a mean-field microkinetic model on rev-vdW-DF2 (worse than guessing on published processes) predicts that the Mo(CH2CHCH2)4/O3 thermal ALD process for Mo on Mo(110) (doses: 10 Pa for 2 s then 100 Pa for 10 s, with 5 s purges) (remark: this model missed its lab check; the precursor already loosens a ligand as it lands; the model has no sink for the precursor's carbon, so any that stays limits growth; saturation is unsure, as dense layers rebuild the surface; no growth of Mo, with solid MoO2 favoured; that may be false, as this functional puts deposition too far uphill) has a net Mo growth per cycle (100 °C) of 0.00 atoms/nm², a net Mo growth per cycle (200 °C) of 0.00 atoms/nm² and a net Mo growth per cycle (300 °C) of 0.00 atoms/nm². a mean-field microkinetic model on rev-vdW-DF2 (worse than guessing on published processes) gives thermal atomic layer deposition of Mo3Si from Mo(C6H6)2 followed by SiH3CH3 on the Si-terminated Mo3Si(110) surface (doses: 10 Pa for 2 s then 100 Pa for 10 s, with 5 s purges) (remark: this model missed its lab check; the model has no sink for the precursor's carbon, so any that stays limits growth; no growth of Mo3Si, with solid C favoured; that may be false, as this functional puts deposition too far uphill; not yet steady; the lack of growth may be false, as a ligand can't leave in the model) a net Mo growth per cycle (100 °C) of 0.00 atoms/nm² and a net Si growth per cycle (100 °C) of 0.011 atoms/nm². a mean-field microkinetic model on r²SCAN+rVV10//rev-vdW-DF2 (worse than guessing on published processes) gives thermal ALD of MoSi2 on the Si-terminated (112) face of MoSi2 in its tetragonal structure (MoI4 pulse then SiH2I2 pulse) (doses: 10 Pa for 2 s then 100 Pa for 10 s, with 5 s purges) (remark: this model missed its lab check; growth from the precursor alone may be false; some by-products' volatility is assumed; saturation is unsure, as dense layers rebuild the surface; self-limited growth; the amount may depend on the film's assumed reach) a net Mo growth per cycle (300 °C) of 12 atoms/nm², a net Si growth per cycle (300 °C) of 24 atoms/nm², a net Mo growth per cycle (400 °C) of 17 atoms/nm² and a net Si growth per cycle (400 °C) of 33 atoms/nm².